First-principles data

When Al5ScN6 in P-4m2, no. 115 is calculated with DD-RSH-CAM, the computed energy band gap is 4.63 eV.

We ran HSE06 hybrid DFT on AlLuY2S6 in R3, no. 146 and found that its computed energy band gap is 3.18 eV.

We ran M06-SX on CuSrGe in P6_3/mmc, no. 194 and found that its computed energy band gap is 0.00 eV.

When SnGe4Si in Imm2, no. 44 is calculated with GW (G0W0@r2SCAN), the computed energy band gap is 0.67 eV.

We ran HSE06 hybrid DFT on Ni3PtSi8 in Pm-3m and found that its computed energy band gap is 0.00 eV.

We ran TASK on Mo3NbS4Se2Te2 in P3m1, no. 156 and found that its computed energy band gap is 0.00 eV.

When TiS in P6_3/mmc, no. 194 (uniaxial [1-100] strain of -3.6%) is calculated with vdW-DF2, the computed energy band gap is 0.00 eV.

We ran HSEsol on Mn7Pd in Im-3m and found that its computed energy band gap is 0.00 eV.

We ran GW (G0W0@r2SCAN) on Li2ClI in I-42d (+3% biaxial strain in the (001) plane) and found that its computed energy band gap is 6.91 eV.

We ran HISS on Bi2Se3 in P2_1/m, no. 11 and found that its computed energy band gap is 1.56 eV. Experiment gives Bi2Se3 (tetradymite, R-3m) a band gap of 0.27 eV (298 K).

When Mg2SSe in P-4m2 (-1.2% uniaxial strain along [001]) is calculated with DFT (PBEsol), the computed energy band gap is 2.73 eV.

We ran HSE06 hybrid DFT on AlGaInYSb4 in Pm, no. 6 and found that its computed energy band gap is 0.86 eV.

We ran RS-DDH on Na3TeO3F3 in R3 (at 6 GPa) and found that its computed energy band gap is 7.16 eV.

We ran DFT (PBEsol) on Sn7Sb in I-42m, no. 121 (fixed Sn7Ge cell) and found that its computed energy band gap is 0.00 eV.

When Cu3Te in Pm-3m, no. 221 is calculated with HISS+SOC, the computed energy band gap is 0.00 eV.

When Zn2Al in Fm-3m is calculated with MS2, the computed energy band gap is 0.00 eV.